{"compound": "O5 Ta2", "space_group": "Cmmm, no. 65", "system": "+1% uniaxial strain along [010]", "method": "LDA", "remark": "without LO-TO splitting", "highest-frequency Γ mode without LO–TO splitting [1/cm]": 875}
{"compound": "Cr1 Ta2 Ti1 W2", "space_group": "C2/m, no. 12", "system": "+2.4% uniaxial strain along [100]", "method": "SevenNet-l3i5 (machine-learned potential)", "E_strained − E_unstrained [meV/atom]": 4.049, "σ_uniaxial (tensile > 0) [GPa]": 3.344}
{"compound": "Re1 S3 Se1 Sn1", "space_group": "P3m1, no. 156", "method": "rVV10", "net magnetic moment μ [μ_B/atom]": 0.15}
{"compound": "ordered Al0.25In0.75N", "space_group": "Cm, no. 8", "system": "-0.75% biaxial strain in the (010) plane", "method": "HSE06", "calculated smallest direct gap [eV]": 1.521}
{"compound": "Al1 Ga3 N6 Sc2", "space_group": "P3m1, no. 156", "system": "+2% uniaxial strain along [0001]", "method": "PBEsol", "average transverse strain [%]": -0.302}
{"compound": "Fe1 La2 Li1 O6", "space_group": "R-3, no. 148", "system": "+1.2% biaxial strain in the (0001) plane", "method": "PBEsol", "net magnetic moment μ [μ_B/atom]": 0.30}
{"compound": "Al1 N3 Sc2", "space_group": "I4/mmm, no. 139", "system": "+2% uniaxial strain along [110]", "method": "r2SCAN", "frequency of the lowest Γ-point optical mode (negative values denote imaginary frequencies) [1/cm]": -159.2}
{"compound": "Al1 Ga2 In3 P6", "space_group": "P31m, no. 157", "method": "optB86b-vdW", "m_e* [m_0]": 0.13}
{"compound": "MgAgCd2", "space_group": "Fm-3m", "method": "LDA", "DOS within ~0.2 eV of E_F [states/eV per atom]": 0.231, "average v_F [10⁵ m/s]": 13.47}
{"compound": "In1 S4 Sn1 Ta2", "space_group": "P-6m2, no. 187", "system": "-1.5% uniaxial strain along [0001]", "method": "LDA", "DOS within ~0.4 eV of E_F [states/eV per atom]": 0.328}
{"compound": "Al1 F1 H2", "space_group": "P4/mmm, no. 123", "method": "PBEsol", "cell volume per atom [Å^3/atom]": 10.5}
{"compound": "S1 Te2 Y2", "system": "two-dimensional crystal", "method": "PET-OMat-S (machine-learned potential)", "enthalpy of formation [eV per atom]": -1.54}
{"compound": "2H-SiC", "system": "-1.5% biaxial strain in the (0001) plane", "method": "HSE06@PBE", "calculated electronic band gap [eV]": 3.00, "experimental value": "unstrained SiC (2H, P63mc): band gap = 3.2 eV"}
{"compound": "Sc2TaNbN4", "space_group": "P3m1", "system": "P3m1 order with 30% unlike pairs", "method": "PBE", "mass density [g cm⁻³]": 7.949, "average distance from each atom to its closest neighbor [Å]": 2.206, "lattice parameter along the a axis [Å]": 3.088, "c [Å]": 21.24}
{"compound": "In2 O6 Sc1 Ti1", "space_group": "I4/m, no. 87", "system": "on the lattice of La2ScTiO6", "method": "PBE", "average distance from each atom to its closest neighbor [Å]": 2.099, "mean bond length between the In site and its 8 nearest neighbours [Å]": 2.626}
{"compound": "Cd2 Mg1 O4 Zn1", "space_group": "P3m1, no. 156", "system": "+2.4% biaxial strain in the (10-10) plane", "method": "PBEsol", "remark": "doubtful: the gap is so narrow that the bands may be crossed or inverted", "calculated electronic band gap [eV]": 0.04}